Computed values

NiNbGe2 (space group P4/nmm)
functional: GGA-PBEsol
electronic density of states near the Fermi level (within about 0.2 eV): 0.648 states/eV per atom
spin polarization near the Fermi level: -5.28 %
largest local spin magnetic moment μ_spin: 0.237 Bohr magnetons

Ni3RuY4 (110) surface (space group P4/mmm, No. 123), 4.7 Å thick layer
functional: GGA-PBEsol
surface energy per unit area: 1.2 J/m2

CsAgCl3 (space group I4/mmm), K substituting for Cs, 1 in 6
functional: HSE
electronic density of states near the Fermi level (within about 0.4 eV): 0.062 states/eV per atom

Cu2PdSiTe4 (space group I-42m), neutral Cu-on-Si antisite, 32-atom cell
functional: r²SCAN
electronic density of states near the Fermi level (within about 0.4 eV): 0.570 states/eV per atom

Ba3Zn2Sn3Pb (space group Cm)
functional: PET-OMAD-S (machine-learned potential)
isotropic aggregate VS: 1.900 km/s
Debye temperature ΘD from the average sound velocity: 197.1 K

TaNi3 (space group R-3m), (0001) surface, 6.4 Å film
functional: r²SCAN
workfunction: 5.0 eV

Mg3La4Y (space group P4/mmm), (110) surface, 13.6 Å film
functional: GGA-PBEsol
workfunction: 3.1 eV

FeSn, (10-11) film, about 8 Å thick
functional: GGA-PBEsol
electronic density of states near the Fermi level (within about 0.2 eV): 0.924 states/eV per atom
spin polarization near the Fermi level: -35.69 %
largest local spin magnetic moment μ_spin: 2.340 Bohr magnetons